First-principles data

HfSeTe (#156); r2SCAN+rVV10; DOS near E<sub>F</sub> (about ±0.2 eV): 0.181 states/eV per atom
Ti<sub>4</sub>GeC<sub>2</sub>S (#187), in the Hf<sub>4</sub>GeC<sub>2</sub>S lattice; rev-vdW-DF2; DOS near E<sub>F</sub> (about ±0.2 eV): 0.520 states/eV per atom
epsilon-TaN (#189); rVV10; DOS near E<sub>F</sub> (about ±0.2 eV): 0.095 states/eV per atom
Pd<sub>2</sub>B (#58), biaxial ε<sub>∥</sub> = -1.2%, (100) plane; r2SCAN-L; DOS near E<sub>F</sub> (about ±0.2 eV): 0.280 states/eV per atom; strain energy E<sub>s</sub>: 1.824 meV/atom; half-trace of the in-plane stress tensor (compression negative): -1.851 GPa
In<sub>4</sub>NPAs<sub>2</sub> (#156), biaxial ε<sub>∥</sub> = +1.5%, (10-10) plane; DFT-LDA; DOS near E<sub>F</sub> (about ±0.2 eV): 0.115 states/eV per atom
PbCdS<sub>2</sub> (#123); DFT-LDA; DOS near E<sub>F</sub> (about ±0.2 eV): 0.162 states/eV per atom; mean magnitude of the group velocity on the Fermi surface: 6.096 10⁵ m/s
MoTaNb<sub>4</sub> (#164); r2SCAN+SOC; DOS near E<sub>F</sub> (about ±0.2 eV): 1.192 states/eV per atom
Hf<sub>3</sub>ScN<sub>2</sub>S<sub>2</sub> (#156); r²SCAN; DOS near E<sub>F</sub> (about ±0.2 eV): 0.349 states/eV per atom
Cd<sub>2</sub>Mn<sub>2</sub>SSe<sub>3</sub> (#160); r²SCAN (remark: not the ground state); DOS near E<sub>F</sub> (about ±0.2 eV): 0.067 states/eV per atom; near-E<sub>F</sub> spin polarization: 97.89 %; maximum atom-resolved spin moment: 4.593 μB
LaPt2Cd2 (I4/mmm), on the lattice of LaPt2Sn2; GGA-PBEsol; DOS near E<sub>F</sub> (about ±0.2 eV): 0.665 states/eV per atom; intraband plasma frequency ω<sub>p</sub> (isotropic average): 4.738 eV; in-plane Drude plasma frequency: 4.955 eV; mean ρ<sub>0</sub> × λ over crystal directions: 12.41 10⁻¹⁶ Ω m²; in-plane ρ<sub>0</sub> × λ (⊥ c): 11.30 10⁻¹⁶ Ω m²; ρλ figure of merit for c-axis transport: 15.45 10⁻¹⁶ Ω m²
Ta<sub>3</sub>TiC<sub>2</sub>P<sub>2</sub> (#156); vdW-DF-cx; DOS near E<sub>F</sub> (about ±0.2 eV): 0.262 states/eV per atom
GaCuMg<sub>4</sub> (#97), biaxial ε<sub>∥</sub> = +1.5%, (100) plane; r²SCAN; DOS near E<sub>F</sub> (about ±0.2 eV): 0.334 states/eV per atom; half-trace of the in-plane stress tensor (compression negative): 0.787 GPa
Ga<sub>5</sub>HfTi<sub>2</sub> (#107), in the Sc<sub>2</sub>HfGa<sub>5</sub> lattice; optB88-vdW; DOS near E<sub>F</sub> (about ±0.2 eV): 0.601 states/eV per atom
2H-VSe<sub>2</sub>; optB88-vdW (remark: doubtful); DOS near E<sub>F</sub> (about ±0.2 eV): 0.334 states/eV per atom
MoTi<sub>5</sub> (#65); HSE; DOS near E<sub>F</sub> (about ±0.2 eV): 0.688 states/eV per atom
HgZr<sub>2</sub>ScN (#123); r2SCAN+D3(BJ)+SOC; DOS near E<sub>F</sub> (about ±0.2 eV): 0.552 states/eV per atom
Ta<sub>2</sub>Se (#129); r2SCAN+D3(BJ); DOS near E<sub>F</sub> (about ±0.2 eV): 0.590 states/eV per atom
NiPt<sub>7</sub> (#225); rMS-RPBEl (remark: doubtful); DOS near E<sub>F</sub> (about ±0.2 eV): 1.529 states/eV per atom
ScRuNiAl (F-43m); r²SCAN; DOS near E<sub>F</sub> (about ±0.2 eV): 0.225 states/eV per atom; mean magnitude of the group velocity on the Fermi surface: 3.877 10⁵ m/s
Pd<sub>2</sub>Mg<sub>3</sub>Ca<sub>2</sub> (#12), biaxial ε<sub>∥</sub> = +1%, (001) plane; r2SCAN+rVV10; DOS near E<sub>F</sub> (about ±0.2 eV): 0.487 states/eV per atom; strain energy E<sub>s</sub>: 1.052 meV/atom; half-trace of the in-plane stress tensor (compression negative): 0.681 GPa
Ti2BC (Amm2); GGA-PBEsol; DOS near E<sub>F</sub> (about ±0.2 eV): 0.377 states/eV per atom; mean magnitude of the group velocity on the Fermi surface: 4.152 10⁵ m/s; G<sub>Hill</sub>: 214.7 GPa; Young's modulus (Voigt–Reuss–Hill average): 500.9 GPa; isotropic Poisson ratio (VRH): 0.167; polycrystalline longitudinal sound velocity: 10.25 km s⁻¹
NbZr<sub>2</sub> (#139); GGA-PBEsol; DOS near E<sub>F</sub> (about ±0.2 eV): 1.648 states/eV per atom; mean magnitude of the group velocity on the Fermi surface: 3.499 10⁵ m/s; intraband plasma frequency ω<sub>p</sub> (isotropic average): 5.938 eV; in-plane Drude plasma frequency: 6.433 eV; intraband plasma frequency ω<sub>p</sub> (E ∥ c): 4.796 eV; mean ρ<sub>0</sub> × λ over crystal directions: 6.125 10⁻¹⁶ Ω m²
In<sub>2</sub>B<sub>3</sub>P<sub>4</sub>As (#160); GGA-PBEsol; DOS near E<sub>F</sub> (about ±0.2 eV): 0.237 states/eV per atom
NbW5Ta2 (I4/mmm); rMS-RPBEl; DOS near E<sub>F</sub> (about ±0.2 eV): 0.468 states/eV per atom